We ran PBEsol on HSE06 geometries on the Pt–O complex (Pt(Si)–O(i)) in diamond cubic Si (space group Fd-3m, cubic) (charge -1, spin 1/2, about Cs symmetry, nucleus: Si with 4 Si at 2.36 to 2.37 Å, 5.92 Å from the atom with the most spin, mean of 2 alike) (remark: not a gapped ground state in this method; sensitive to the k-mesh; rough, as it's sensitive to the k-mesh; the isotropic part lacks core polarization) and found that its ²⁹Si isotropic hyperfine coupling constant is -21.3 MHz and its ²⁹Si dipolar hyperfine coupling T (A∥ = a_iso + 2T) is -2.65 MHz.